anatase-type ZrO2 in I4_1/amd, tetragonal
functional: GW (G0W0@PBE)
theoretical band gap: 5.57 eV
observed: ZrO2 (monoclinic, P21/c): band gap = 5.83 eV (direct)

Na3NbO8 in I-42m, tetragonal
functional: HSE06@PBE
theoretical direct band gap: 5.121 eV

Mg2ZnO3 in I4/mmm, tetragonal, uniaxially strained by +1.6% along [100]
functional: LDA
minimum optical phonon frequency ω_min at the Γ point (imaginary modes negative): 164.6 1/cm

Pd3Ag3Sn2 in Pmm2, orthorhombic, under biaxial strain of +3% in the (001) plane
functional: PBE
V/N: 18.1 Å^3/atom

ordered PbHgSe0.5Te1.5 in Cm, monoclinic
functional: PBE
average Pb-site bond length (4 nearest neighbors): 3.165 Å

CuHfTiBi3 in Pmm2, orthorhombic
functional: PBEsol
V/N: 21.9 Å^3/atom

ordered Zn0.5Hg0.5S0.75Se0.25 in Pmm2, orthorhombic, +1.6% strain along the [100] axis, no transverse cell relaxation
functional: HSE06@PBE
theoretical band gap: 1.11 eV

delafossite AuAlO2 in R-3m, rhombohedral
functional: PBEsol
V/N: 11.1 Å^3/atom